DFT results

Q: What does r²SCAN+rVV10 give for TlCrTe2 (thallium chromium telluride) (space group P-3m1, #164)?
A: The formation energy from the elements is -0.43 eV/atom.